DFT results

r2SCAN+rVV10 predicts that a regular C-C bond near the SiO2/4H-SiC interface (polar faces, model 4) (1.1 Å into the 4H-SiC from interface 1, the Si face, (0001), of 4H-SiC against SiO2, total charge 0, reaction: C-C + HCl → C-Cl + H-C) (remark: one path at one site in one model; the end is hardly a minimum; not checked against measurements) has a reverse barrier of 0.01 eV and a reaction energy (final less initial state) of 4.39 eV.

LAK on r2SCAN geometries gives a Ga atom (bonded to 4 O; 3.56 Å from the defect) at interstitial H (charge -1; as a hydroxyl; nearest metals Ga at 2.4 Å, In at 2.6 Å, Ga at 2.9 Å, Ga at 3.0 Å and Ga at 3.1 Å) in amorphous oxide of In and Ga in the atomic ratio 1:1 (remark: such values missed their lab check; a learned potential made the glass; metals trap two of the electrons, and in HSE06 such forms are almost never as stable as charge +1; includes a lasting rearrangement of the glass) a quadrupole coupling C_Q of ⁷¹Ga of 16.1 MHz.